DFT-HSE06 run on Be1 Te2 Zn1 (Pmn2_1, #31), F-on-Te substitution, position 2a, x/a = 0, y/b = 0.1, z/c = 0.38 finished: ε(-1/+1) − Ev = 1.11 eV, Ec − ε(-1/+1) = 1.46 eV, ε(-2/-1) − Ev = 2.41 eV, Ec − ε(-2/-1) = 0.17 eV
DD-RSH-CAM run on Sc2Se2S (C2/m), interstitial H finished: ε(-1/+1) − Ev = 1.66 eV, Ec − ε(-1/+1) = 0.14 eV
r2SCAN+rVV10 with HSE06 band edges run on P1 S4 Sb1 (P-1, #2), Te-on-Sb substitution, Wyck. 2i, x/a = 0.14, y/b = 0.98, z/c = 0.34 finished: ε(0/+1) − Ev = 1.27 eV, Ec − ε(0/+1) = 1.48 eV, ε(-1/0) − Ev = 1.33 eV, Ec − ε(-1/0) = 1.41 eV
r2SCAN with HSE06 band edges run on Ag1 Bi1 Cl2 S1 (Cmcm, #63), Ag-on-Bi antisite defect, in the growth regime where the defect forms most readily (remark: further charges may be stable) finished: formation energy ΔEf with the Fermi level at the center of the bandgap = 0.38 eV
r2SCAN with HSE06 band edges run on ordered Mg0.75Zn0.25O (Cmmm, #65), interstitial O finished: no. of unpaired e⁻ (charge +1) = 1, no. of unpaired e⁻ (charge 0) = 0.00, no. of unpaired e⁻ (charge -2) = 0.00
r2SCAN with HSE06 band edges run on O1 S2 Y2 (P2_1/c, #14), interstitial Y (remark: further charges may be stable) finished: no. of unpaired e⁻ (charge +3) = 0.00, no. of unpaired e⁻ (charge +2) = 1
r2SCAN with HSE06 band edges run on AgMg2InS4 (I-42m), Ce on Ag's site (remark: further charges may be stable) finished: no-phonon line energy for hole trapping by the defect in charge state +1 = 2.18 eV, lattice relaxation energy for hole capture by the +1 charge state = 0.24 eV, mean phonon energy ħω for hole capture at q = +1 = 34 meV, lower bound on the Huang–Rhys factor S for hole capture in charge state +1 = 7.0, ΔEb (classical, nonradiative hole capture, q = +1) = 3.95 eV, peak emission energy Eem for hole capture at charge +1 (if radiative) = 1.94 eV
DFT-r2SCAN run on B1 Co4 Tb1 (P6/mmm, #191), (10-10) face, top layer CoB, then 4 Co and, on the other side, top layer Tb2Co2, then CoB finished: average surface energy = 2.14 J/m^2, mean direction-averaged surface stress (tensile positive) = 1.8 N/m
r2SCAN with HSE06 band edges run on Ga2 Mg1 O4 (P4_122, #91), N-on-O substitution, on the 8d position, fractional coordinates 0.26, 0.49, 0.99 finished: no-phonon line energy for hole trapping by the defect in charge state -1 = 2.57 eV, lattice relaxation energy for hole capture by the -1 charge state = 1.06 eV, mean phonon energy ħω for hole capture at q = -1 = 59 meV, lower bound on the Huang–Rhys factor S for hole capture in charge state -1 = 17.8, ΔEb (classical, nonradiative hole capture, q = -1) = 0.54 eV, peak emission energy Eem for hole capture at charge -1 (if radiative) = 1.51 eV
r2SCAN+rVV10 with HSE06 band edges run on stannite Cu2CdGeTe4, Al-on-Ge substitution, in the growth regime where the defect forms most readily finished: formation energy ΔEf with the Fermi level at the center of the bandgap = 0.17 eV
DFT-HSE06 run on Ge, substitutional C dopant complexed with a substitutional As dopant finished: association energy for As_Ge (q = +1) + C_Ge (q = 0) -> (As_Ge–C_Ge) (q = +1) (energy released on pairing) = -0.40 eV, association energy for As_Ge (q = +1) + C_Ge (q = 0) + e⁻ -> (As_Ge–C_Ge) (q = 0) (energy released on pairing) = -0.03 eV, association energy for As_Ge (q = +1) + C_Ge (q = 0) + 2 e⁻ -> (As_Ge–C_Ge) (q = -1) (energy released on pairing) = 0.14 eV
DFT-r2SCAN run on Be1 Se2 Zn1 (Pmc2_1, #26), (110) face, top layer Be1 Se2 Zn1, then Be1 Se2 Zn1 finished: mean of the two principal surface stresses (tension positive) = 0.3 N/m
DFT-r2SCAN run on Ba2 O8 P2 Pd1 (C2/m, #12), (20-1) face, top layer Ba, then O, from the bulk band edges finished: electron affinity = 2.3 eV
DFT-r2SCAN run on BiCuW2O8 (P-1), (001) surface, ending in half a plane of Bi over O, from the bulk band edges finished: VBM depth below vacuum = 4.6 eV
r2SCAN+rVV10 run on Br5 K1 Pb2 (I4/mcm, #140), (001) face, top layer half a plane of K, then 2 Br finished: E_surf = 0.2 J/m^2
r2SCAN with HSE06 band edges run on Al1 Lu3 O6 (Cmc2_1, #36), Cl-on-O substitution, position 4a, x/a = 0, y/b = 0.46, z/c = 0.71 finished: ε(0/+1) − Ev = 5.06 eV, Ec − ε(0/+1) = 0.74 eV, ε(-1/0) − Ev = 5.26 eV, Ec − ε(-1/0) = 0.54 eV
DFT-r2SCAN run on MnAl12 (Im-3), dilute Fe solute (remark: it replaces Mn) finished: enthalpy of solution at saturation = 0.18 eV, volume change = -2.9 Å³ per solute atom, solute magnetic moment = 1.7 μ_B
DFT-HSE06 run on Ga1 N1, Li-on-Ga substitution complexed with a Ca-on-Ga substitution (remark: the host may rearrange around Ca_Ga–Li_Ga(+1)) finished: μ_spin(q = +1) = 2 μ_B
DFT-r2SCAN run on AuGa1.524Al0.476 (Fm-3m, #225), randomly substituted solid solution finished: mean Au–Al NN distance = 2.60 Å, mean Au–Ga NN distance = 2.63 Å
DFT-r2SCAN run on O6 Sc2 W1 (P4_2/mnm, #136) finished: atomization energy per atom with SOC = 6.82 eV per atom
r2SCAN+rVV10 with HSE06 band edges run on Cu1 P10 (P-1, #2), Se-on-P substitution, Wyck. 2i, x/a = 0.25, y/b = 0.91, z/c = 0.55 finished: no. of unpaired e⁻ (charge +1) = 0.00, no. of unpaired e⁻ (charge 0) = 1, no. of unpaired e⁻ (charge -1) = 0.00
r2SCAN with HSE06 band edges run on Cu1 Ga1 S1 Te1 (Cc, #9), vacancy on the Cu sublattice finished: ε(-1/0) − Ev = 0.04 eV, Ec − ε(-1/0) = 1.59 eV
DFT-HSE06 run on zircon-type HfSiO4, H interstitial complexed with a vacancy on the Hf sublattice (remark: v_Hf–H_i(-5) may not be converged; shallow levels aren't counted) finished: lowest stable charge state q_min = -5 e
r2SCAN+U+rVV10 run on Cl6 Co1 Cs2 Na1 (Immm, #71) finished: calculated smallest direct gap = 1.08 eV
DFT-r2SCAN run on In2 O1 Sc6 (Fm-3m, #225), (100) face, top layer Sc2In2, then Sc4O finished: electron work function = 3.4 eV
DFT-HSE06 run on Mg2ZnP2 (P3m1), Zn on P's site, site 1a at 0 0 0.61 (remark: further charges may be stable) finished: ε(+1/+3) − Ev = 0.54 eV, Ec − ε(+1/+3) = 1.11 eV, ε(0/+1) − Ev = 0.86 eV, Ec − ε(0/+1) = 0.79 eV, ε(-1/0) − Ev = 0.99 eV, Ec − ε(-1/0) = 0.66 eV
DFT-HSE06 run on F4 K1 Sm1 (Pnma, #62), (001) face, top layer K, then F, from the bulk band edges (remark: 4f levels left out) finished: electron affinity = -1.4 eV
DFT-r2SCAN run on beta-TiFeH (Pmma, #51), (101) face, top layer half a plane of Ti2H, then Fe finished: electron work function = 3.1 eV
DFT-HSE06 run on Hg2(H4TeO6)(H6TeO6)·2H2O (P-1, #2), (10-1) face, top layer H, then O (out of HO3), half a plane of H and H, from the bulk band edges finished: electron affinity = 2.5 eV
r2SCAN with HSE06 band edges run on Al2 Ca3 P4 (C2/c, #15), P-on-Al antisite defect (remark: further charges may be stable) finished: ε(0/+2) − Ev = 0.75 eV, Ec − ε(0/+2) = 1.18 eV, ε(-2/0) − Ev = 1.41 eV, Ec − ε(-2/0) = 0.52 eV
DFT-r2SCAN run on huntite CaMg3(CO3)4, neutral vacancy on the Mg sublattice, Mg-rich finished: defect formation energy without geometry optimisation = 10.45 eV, change in total magnetic moment = 2 μ_B
DFT-HSE06 run on ordered Mg0.5Hg0.25Zn0.25Se (I-42m, #121), Al-on-Mg substitution finished: ε(0/+1) − Ev = 2.11 eV, Ec − ε(0/+1) = 0.02 eV